- rutile-structured TiO2 with 2 yttrium substituted for titanium and 1 missing oxygen atom per 8 formula units, epitaxial (110) film at a biaxial strain of -2%, most stable of the arrangements tested, P1 structure: HSE06 on r2SCAN+rVV10 geometries (remark: not checked against measurements; for one orientation of the dopants) calculated VBM–CBM gap 4.35 eV
- gaseous CuF, name: copper monofluoride: r2SCAN-D4//ωB97X-D3(BJ) (remark: the double hybrid and the other functionals disagree) IP_vert 10.37 eV
- wurtzite Al0.75Sc0.25N with Y on 16.7% of the cation sites, (0001) film at +1% biaxial strain, one quasi-random Al28Sc12Y8N48 cell: r2SCAN (remark: not checked against measurements) longitudinal bulk acoustic wave velocity along the c axis, open circuit 7.98 km s⁻¹
- the gas-phase dissociative ionization e⁻ + GaH2(OEt) → GaH2 + OEt⁺ (rearranged) + 2 e⁻: ωB97M-V//ωB97X-D3(BJ) (remark: not checked against measurements) 0 K thermochemical limit for the reaction 10.21 eV
- hydrogenated amorphous silicon-carbon alloy (a-SiC:H) with 42 at.% H (model composition Si40C44H60), reaction Si-C + HF → Si-F + H-C of one molecule with one Si-C bond, for one 1.9 Å bond chosen for a low-energy transition state, attacked Si bonded to 4 C, leaving C bonded to 4 Si at 86°, 121° and 122° to that bond: transition-state theory on r2SCAN+rVV10 (remark: not checked against measurements; the glass is a bond-switching model; no tunnelling or back reaction) decadic logarithm of the kinetic prefactor in s⁻¹ with the zero-point vibrational term at 900 °C 12.6
- Nb + I system (two neutral atoms in free space), spin-polarized (unrestricted), lowest state found: scalar-relativistic Hartree-Fock (remark: unlike r2SCAN's) number of unpaired electrons (nα − nβ) at r = 0.6 Å 2, number of unpaired electrons (nα − nβ) at r = 1.2 Å 4, number of unpaired electrons (nα − nβ) at r = 1.3 Å 6, number of unpaired electrons (nα − nβ) at r = 1.4 Å 6, number of unpaired electrons (nα − nβ) at r = 1.5 Å 6, number of unpaired electrons (nα − nβ) at r = 1.6 Å 4
- reaction SiH3(NSi2H6)(g) → SiH2(NSi2H6)(g) + H(g): PBE0-D3(BJ)//ωB97X-D3(BJ) (remark: not checked against measurements) ΔE_diss(0 K) 3.67 eV
- shorted PbTiO3-based FeCAP (P4mm phase, (001) orientation) with Pd(001) electrodes, 17 cation planes thick, ending in PbO, fcc Pd strained to fit the film, abrupt single-domain model: PBEsol on r2SCAN+rVV10 geometries (remark: the same calculation in HSE06 missed its lab check) electron SBH at the interface on the tail side of the polarization vector 1.24 eV, electron barrier height for polarization directed toward the interface 0.54 eV, hole SBH at the interface on the tail side of the polarization vector 0.43 eV, Φp (P pointing toward the interface) 1.13 eV
- Si-terminated hexagonal MoSi2(10-11) with adsorbed CH3N: optB88-vdW//rev-vdW-DF2 (remark: the same calculation in rev-vdW-DF2 missed its lab check) formation energy referenced to gas-phase CH4, NH3 and H2 0.06 eV
- a-SiO2 functionalized with OH at 4.1 groups/nm², surface O atom (bonded to H and Si, and to Ti of the adsorbate; donating an H bond to O; 0.6 Å below the adsorbate-free surface's top heavy atom) beside intact adsorbed TiF4, adsorbed at an areal density of 0.69/nm²: PBEsol ΔSCF on r2SCAN+rVV10 geometries (remark: its lab check passed, but had no case like this; one small patch, and a learned potential made the glass; the surface is metastable, as it has a lower form) O 1s core-level binding energy (CLBE, from the surface's pre-adsorption vacuum level, aligned to one measured peak) 538.47 eV, O 1s chemical shift referenced to the substrate's own O 1s line 0.31 eV
- non-crystalline Al2O3 carrying 7.2 fluorine atoms per nm² of surface, surface Al atom (bonded to 4 O and F; 6.3 Å below the adsorbate-free surface's top heavy atom) beside reacted AlMe3 (split into C2H6Al (on F) and CH3 (on Al)), adsorbed at an areal density of 0.90/nm²: HSE06 ΔSCF on r2SCAN+rVV10 geometries (remark: its lab check passed, but had no case like this; one small patch, and a learned potential made the glass; the surface is metastable, as it has a lower form; its calibration, in a metal, may not carry over; other products may be lower) Al 2p3/2 core-level binding energy (CLBE, from the surface's pre-adsorption vacuum level, aligned to one measured peak) 80.75 eV
- hydroxylated monoclinic HfO2(001), with 7.6 bridging OH per nm², after replacing 0.9 OH per nm² by Cl, reaction OH(surface) + 1/2 Cl2(g) → Cl(surface) + 1/2 O2(g) + 1/2 H2(g), 1.05 nm² cell: HSE06//r2SCAN+rVV10 (remark: not checked against measurements) cumulative average reaction energy up to this coverage, starting from zero 1.72 eV
- Cu in Fm-3m, Bi_Cu: r2SCAN ΔV_rel, 216-site supercell 16.8 Å³, minimum interatomic distance between the defect atom and Cu 2.67 Å, Bader charge on the Bi point-defect atom 0.13 e
- Gd-substituted wurtzite AlN (16.7% cation-site substitution), (0001) film, biaxial strain ε = +2%, one quasi-random cation arrangement in an Al40Gd8N48 cell: LDA (remark: not checked against measurements) ε11^S (static, ⊥ c) 10.04, static relative permittivity εr along c at constant strain 12.55
- 2H-AlN, H_i–H_i pair, charge 0, C3v symmetry, local vibrational mode: the 2nd highest of 3, a rattling of H2 mixed with its rotation, which is far from harmonic, 2-fold degenerate: r2SCAN isotope shift of the harmonic frequency on replacing both H atoms of the defect with D -352.6 cm^-1, H/D wavenumber ratio in the harmonic approximation on deuteration of both of the defect's hydrogen atoms 1.373
- the reaction NH3* → NH2* + H* on Ir(111) precovered with 1.2 (MeCp) per nm², 1.61 nm² cell: r2SCAN+rVV10//rev-vdW-DF2 (remark: the same calculation in rev-vdW-DF2 missed its lab check on clean surfaces' barriers; any barrier to entering the layer is left out) transition-state energy referenced to the vapour-phase reactant 0.09 eV
- bare Mo(110), ordered monolayer of the phosphonic acid C8H19O3P (R-PO(OH)2 → RPO3* + H2, R = octyl), 4.77 molecules per nm², 1 per cell: optB88-vdW on rev-vdW-DF2 geometries (remark: this kind of calculation missed its lab check; such changes were mostly too negative; noisy by about 0.05 eV) work function shift ΔΦ on coating -1.25 eV
- diamond cubic Si, C_i–O_i pair, charge +1, Cs symmetry, local vibrational mode: the 3rd highest of 4: RPBE at r2SCAN's lattice harmonic mode frequency ω (64-site supercell, Brillouin zone sampled at one point) 709 cm^-1
- the aqueous cleavage of the Si-O bond of SiF3-OB(OH)3⁻ (a cluster model of borosilicate glass) by H3PO4, 3 further explicit waters, etchant at 1 mol/L, associative path: r2SCAN-D4/SMD//B3LYP-D4 (remark: this method missed its lab check; the change with temperature is unreliable) decadic logarithm of the Eyring–Polanyi rate per bond in s⁻¹ at 80 °C with etchant at 1 mol dm⁻³ 8.9, decadic logarithm of the Eyring–Polanyi rate per bond in s⁻¹ at 160 °C with etchant at 1 mol dm⁻³ 7.7
- pristine W(110), bis(ethylbenzene)molybdenum adsorbed on a full inhibitor layer of ethanol (bound by EtOH → C2H5O* + ½ H2; 6.7 per nm²), cell footprint 1.48 nm², gas pressure set to 10 Pa: transition-state theory on rev-vdW-DF2//r2SCAN+rVV10 (remark: not checked against measurements; with estimated vibrations) log10 of the equilibrium fractional coverage by the intact molecule at 250 °C, ignoring reactions -9.3
- bare RuAl(110), surface Al atom (bonded to 6 Ru and 4 Al, and to N of the adsorbate; level with the adsorbate-free surface's top heavy atom) beside intact adsorbed pyrrole, coverage 1.00 per nm²: r2SCAN ΔSCF on r2SCAN+rVV10 geometries (remark: its lab check passed, but had no case like this) Al 2p3/2 chemical shift referenced to the substrate's own Al 2p3/2 line 0.65 eV, Al 2p3/2 XPS shift due to initial-state effects, measured from the substrate's own peak 0.71 eV, final-state contribution to the Al 2p3/2 core-level shift relative to the substrate peak -0.06 eV
- the gas-phase dissociative electron attachment e⁻ + AlMe2Ph → AlMePh⁻ + CH3: PBE0-D3(BJ)//ωB97X-D3(BJ) (remark: not checked against measurements) 0 K thermochemical limit for the reaction 2.42 eV
- Nb adatom on a free-standing 1T-PtSe2 monolayer containing a single top-layer Se vacancy: rev-vdW-DF2 on r2SCAN+rVV10 geometries (remark: the same calculation in r2SCAN+rVV10 missed its lab check; a lower state that displaces an atom of the sheet isn't counted) Eb at the lowest-energy site, relative to the free atom (positive = bound) 6.49 eV
- In-Ga-Zn oxide (amorphous, 4:1:1 metal atomic ratio), In atom (bonded to 5 O; to 6 O without the defect; 3.93 Å from the defect) at interstitial H (charge +1; as a hydroxyl; nearest metals Zn at 2.3 Å, In at 2.6 Å, Ga at 2.7 Å, In at 2.7 Å and In at 2.9 Å): HSE06 on r2SCAN geometries (remark: such values missed their lab check, which had only other elements; a learned potential made the glass; includes a lasting rearrangement of the glass; the sign means little, as η is near 1) ¹¹⁵In C_Q 76 MHz
- the reaction SiHI3* → SiI3* + H* on Ni/Si-terminated NiSi(111): harmonic transition-state theory on RPBE//rev-vdW-DF2 (remark: further bonds break past the saddle; the reactant is unbound in this method, so this means little) decadic logarithm of the forward rate coefficient in s⁻¹ at 200 °C 10.7, decadic logarithm of the forward rate coefficient in s⁻¹ at 300 °C 11.0, decadic logarithm of the forward rate coefficient in s⁻¹ at 400 °C 11.2
- In-Ga-Zn oxide (amorphous, 2:1:2 metal atomic ratio), H atom (neighbours Zn at 1.86 Å (which has 3 O), In at 1.93 Å (5 O), In at 2.23 Å (5 O); nearest O at 2.35 and 2.56 Å) at an O vacancy holding one H (charge 0; as H on metal; the missing O was bonded to 2 In and 2 Zn; nearest metals Zn at 1.9 Å, In at 2.1 Å, In at 2.3 Å, Zn at 2.4 Å and Ga at 2.7 Å): HSE06 on r2SCAN geometries (remark: not checked against measurements; a learned potential made the glass; it may ionize in a larger cell; this form is never the stable one in HSE06) isotropic part of the ¹H hyperfine tensor -2 MHz, ¹H hyperfine coupling tensor principal component (smallest in magnitude) 0.8 MHz, principal value of A(¹H) with the second-largest magnitude -3.1 MHz, principal value of A(¹H) with the largest magnitude -3.7 MHz
- zinc-blende GaAs, V_As–H_i pair, ground-state structure at each charge state q: r2SCAN P_min (q = 0), lowest principal value of the elastic dipole tensor Pij (P > 0 for expansion) -12.9 eV, middle principal value of the elastic dipole tensor Pij at q = 0 (positive = expands the crystal) -3.3 eV, largest principal value of the elastic dipole tensor in charge state 0 (positive for lattice expansion) 3.1 eV
- non-crystalline Si3N4 with 4.3 surface NH2 and 4.3 surface NH per square nanometer, reaction [C6H5S]* + HfCl4 → Cl* + [C6H5S]HfCl3 at a full inhibitor layer of benzenethiol (bound by PhSH + NH2* → C6H5S* + NH3; 3.4 per nm²), cell footprint 1.16 nm², gas pressure set to 10 Pa: transition-state theory on ωB97M-V//r2SCAN+rVV10 (remark: not checked against measurements; its edge-sharing tetrahedra may be unusually reactive; one patch of a glass that a learned potential made; the slab has a lower form; with estimated vibrations) common logarithm of the forward reaction rate coefficient (per second, from the adsorbed state) at 250 °C -9.4
- TaSi2 in P6_222, Mo_Si: optB86b-vdW on r2SCAN geometries (remark: not checked against measurements) dissolution energy of Mo with elemental bulk Mo and Si as reference states 2.22 eV
- amorphous Ta2O5 with 4.7 OH per 100 Å² of surface, reaction [C5H7O2]* + HfCl4 → Cl* + [C5H7O2]HfCl3* at a full inhibitor layer of acetylacetone (enol) (bound by Hacac + OH* → C5H7O2* + H2O; 3.1 per nm²), supercell area of 1.27 nm²: rev-vdW-DF2//r2SCAN+rVV10 (remark: not checked against measurements; in the adsorbed product the ligand only bridges to the surface; one patch of a glass that a learned potential made; the slab has a lower form) final-state energy with products adsorbed, relative to reactants at infinite separation -0.92 eV
- single HCl molecule on a suspended graphene membrane with one hydrogen-passivated pore (ten atoms of two fused rings removed, 8 edge sites, one H per site), transition-state structure for through-plane transport: r2SCAN+rVV10 (remark: within the noise) harmonic frequency of the guest's 5th highest mode (frozen sheet) 89 cm^-1, frozen-sheet imaginary wave number ν̃‡ along the reaction coordinate 67 cm^-1
- InP in F-43m, periodically ordered alloy containing 1 Ga_In per 4 In lattice sites, charge-neutral In3GaP4 cell with P-43m symmetry, under [111] uniaxial tensile stress, remaining stresses zero: r2SCAN σ_true (tension, ε = 13.2%) 12.2 GPa, σ_true (tension, ε = 14.1%) 12.3 GPa, σ_true (tension, ε = 14.6%) 12.3 GPa, σ_true (tension, ε = 14.8%) 11.9 GPa, σ_true (tension, ε = 15%) 11.7 GPa